{"compound": "GaInV6", "space_group": "No. 200", "system": "(201)-oriented surface", "method": "r²SCAN", "work function [eV]": 3.98}
{"compound": "Al4CuRh3", "space_group": "No. 123", "system": "(104)-oriented surface", "method": "r²SCAN", "work function [eV]": 4.86}
{"compound": "Mn2TaB4", "space_group": "No. 71", "system": "(110)-oriented surface", "method": "r²SCAN", "work function [eV]": 4.48}
{"compound": "InCo2Zr2", "space_group": "No. 127", "system": "(111)-oriented surface", "method": "r²SCAN", "work function [eV]": 3.83}
{"compound": "CoLaB4", "space_group": "No. 55", "system": "(011)-oriented surface", "method": "r²SCAN", "work function [eV]": 3.80}
{"compound": "GaVTi", "space_group": "No. 194", "system": "(10-12)-oriented surface", "method": "GGA-PBEsol", "work function [eV]": 4.20}
{"compound": "Co2Rh", "space_group": "Pnma", "system": "(102) surface", "method": "GGA-PBEsol", "work function [eV]": 4.95}
{"compound": "Re3B", "space_group": "R-3c", "system": "(0001) surface", "method": "r²SCAN", "work function [eV]": 5.31}
{"compound": "Mn2Ir", "space_group": "Cmcm", "system": "(001) surface", "method": "r²SCAN", "work function [eV]": 4.30}
{"compound": "AlGa4Co", "space_group": "No. 140", "system": "(100)-oriented surface, non-spin-polarized", "method": "r²SCAN", "work function [eV]": 4.32}
{"compound": "Al2Fe2Ge", "space_group": "No. 139", "system": "(110)-oriented surface", "method": "r²SCAN", "work function [eV]": 4.21}
{"compound": "Ta4C3", "space_group": "R-3m", "system": "(01-18) surface", "method": "r²SCAN", "work function [eV]": 3.63}
{"compound": "Cr2Te3 (chromium(III) telluride)", "space_group": "No. 163", "system": "(0001)-oriented surface", "method": "r²SCAN", "work function [eV]": 4.68}
{"compound": "Zn2Sc", "space_group": "No. 194", "system": "(11-20)-oriented surface", "method": "r²SCAN", "work function [eV]": 4.33}
{"compound": "FeSi", "space_group": "C2/m", "system": "(510) surface", "method": "r²SCAN", "work function [eV]": 4.64}
{"compound": "Mo3VLi2N6", "space_group": "No. 193", "system": "(11-22)-oriented surface", "method": "r²SCAN", "work function [eV]": 4.36}